Simulation summary

According to PBEsol (partly with r2SCAN force constants) + T-matrix and Boltzmann transport, F incorporated on the O sublattice in alpha-Al2O3 (charge +1, no free-carrier scattering, 1e20 defects/cm³, averaged over directions) (remark: the same calculation in r2SCAN missed its lab check on dopants that give free carriers; the defect's scattering is probably a little low) has a lattice thermal conductivity at 200 K of 63.4 W/(m K), a lattice thermal conductivity at 400 K of 23.9 W/(m K) and a lattice thermal conductivity at 600 K of 15.4 W/(m K).
At the r2SCAN + T-matrix and Boltzmann transport level, La incorporated on the Mg sublattice in periclase (MgO) (charge +1, no free-carrier scattering, 1e20 defects/cm³) (remark: this method missed its lab check on dopants that give free carriers; the defect's scattering is probably a little low) shows a lattice thermal conductivity at 200 K of 46.7 W/(m K), a lattice thermal conductivity at 400 K of 27.0 W/(m K) and a lattice thermal conductivity at 600 K of 18.7 W/(m K).
At the PBEsol (partly with r2SCAN force constants) + T-matrix and Boltzmann transport level, a vacant O lattice site in bixbyite In2O3 (charge +2, no free-carrier scattering, 1e20 defects/cm³) (remark: the same calculation in r2SCAN missed its lab check on dopants that give free carriers; the defect's scattering is probably a little low; the change in the bonds probably reaches beyond the atoms calculated; a lower structure may have been missed; this charge state may not be the stable one) shows a lattice thermal conductivity at 200 K of 17.7 W/(m K), a lattice thermal conductivity at 400 K of 8.32 W/(m K) and a lattice thermal conductivity at 600 K of 5.70 W/(m K).
At the HSE06 (partly with r2SCAN force constants) + T-matrix and Boltzmann transport level, Be incorporated on the Si sublattice in β-Si3N4 (charge -2, no free-carrier scattering, 1e20 defects/cm³, averaged over directions) (remark: the same calculation in r2SCAN missed its lab check on dopants that give free carriers; the defect's scattering is probably a little low; the change in the bonds probably reaches beyond the atoms calculated; this method makes the pure crystal's conductivity far too high) shows a lattice thermal conductivity at 200 K of 264 W/(m K), a lattice thermal conductivity at 400 K of 114 W/(m K) and a lattice thermal conductivity at 600 K of 71.7 W/(m K).